Calculated properties

* ordered Ge0.5Sn0.5S0.5Te0.5 [R3m, no. 160], +1.8% shear strain between [11-20] and [0001]: PBEsol strain energy Es 0.964 meV atom⁻¹, tangential stress 0.672 GPa
* Pb5SnSe6 [P-3m1, no. 164], +3% biaxial strain in the (11-20) plane, other dimensions held: SevenNet-0 (machine-learned potential) strain energy Es 14.63 meV atom⁻¹, mean biaxial stress (tension positive) 2.481 GPa
* HfFeAl5 [P4/mmm, no. 123], -1.2% biaxial strain in the (110) plane: r²SCAN strain energy Es 3.828 meV atom⁻¹, mean biaxial stress (tension positive) -3.177 GPa
* ordered Fe2Si1.5Ge1.5 [C222, no. 21], +1.5% uniaxial strain along [001], other dimensions held: r²SCAN strain energy Es 2.434 meV atom⁻¹, σ (uniaxial, tension positive) 4.196 GPa
* ramsdellite TiO2 [Pnma], +2.4% uniaxial strain along [001], other dimensions held: r2SCAN+D3(BJ) strain energy Es 2.230 meV atom⁻¹, σ (uniaxial, tension positive) 2.649 GPa
* awaruite (Ni3Fe), +4.5% biaxial strain in the (111) plane, other dimensions held: MACE-MPA-0 (machine-learned potential) strain energy Es 60.96 meV atom⁻¹, mean biaxial stress (tension positive) 17.17 GPa
* ordered InAs0.375Sb0.625 [C222, no. 21], -1.6% uniaxial strain along [100]: PET-OMat-S (machine-learned potential) strain energy Es 3.155 meV atom⁻¹, σ (uniaxial, tension positive) -2.485 GPa
* LaCe2Sn3Bi6 [C2/m, no. 12], +3% uniaxial strain along [010], other dimensions held: MACE-MPA-0 (machine-learned potential) strain energy Es 4.081 meV atom⁻¹, σ (uniaxial, tension positive) 1.382 GPa